Computed values

At the r²SCAN level, Al replacing Sn (AlSn) in tetragonal rutile tin(IV) oxide (neutral charge state with 1 unpaired electron) shows an aluminum–oxygen distance for the 4 closest oxygen neighbors of 1.94 Å and an Al–O distance (5th to 6th nearest O atoms) of 1.96 Å.